Computed values

* monoclinic NdYO2(O2) [Cm, No. 8], (1 1 -1) facet: DFT (r2SCAN) surface energy 0.89 J m-2
* (0 0 1)-oriented orthorhombic LiIn3AlP3TeS surface [Imm2, No. 44]: r²SCAN+rVV10 surface energy 0.51 J m-2
* Sb2B3N3 [P321], (0001) surface: r²SCAN+rVV10 surface energy 0.12 J m-2
* (1 0 -1)-oriented monoclinic Sr2CaWO6 surface [P21/c, No. 14]: DFT (r2SCAN) surface energy 1.19 J m-2
* (0 1 0)-oriented orthorhombic Y2VO5 surface [Pnma, No. 62]: DFT (r2SCAN) surface energy 1.09 J m-2
* (1 0 1)-oriented tetragonal TlAuGeTe3 surface [I422, No. 97]: DFT (r2SCAN) surface energy 0.23 J m-2
* (1 1 1)-oriented orthorhombic Gd2Mn2Ni5Cu3 surface [Cmcm, No. 63]: DFT (r2SCAN) surface energy 1.84 J m-2
* (0001)-oriented trigonal Ti5Ru5Sb surface [P3m1, No. 156]: r²SCAN+rVV10 surface energy 1.59 J m-2
* hexagonal HfS2 (hafnium(IV) sulfide) [P63/mmc, No. 194], (0001) facet: r²SCAN+rVV10 surface energy 0.15 J m-2
* (02-21)-oriented rhombohedral La6BiSe7 surface [R3, No. 146]: DFT (r2SCAN) surface energy 0.59 J m-2
* (0 1 0)-oriented orthorhombic ordered SnSe0.5S0.5 surface [Pmn21, No. 31]: DFT (r2SCAN) surface energy 0.13 J m-2
* (1 1 1)-oriented monoclinic PdSeS surface [Cc, No. 9]: r²SCAN+rVV10 (remark: may be polar) surface energy 0.87 J m-2
* (2 1 1)-oriented cubic Zr3GaN surface [Pm-3m, No. 221]: DFT (r2SCAN) surface energy 1.68 J m-2
* WRuB4 [P-6m2], (21-30) surface: DFT (r2SCAN) surface energy 3.08 J m-2
* (0 0 1)-oriented tetragonal ZnSb2 surface [P41212, No. 92]: r²SCAN+rVV10 surface energy 0.44 J m-2
* (1 3 0)-oriented kagome-staircase nickel orthovanadate surface: r²SCAN+U surface energy 1.14 J m-2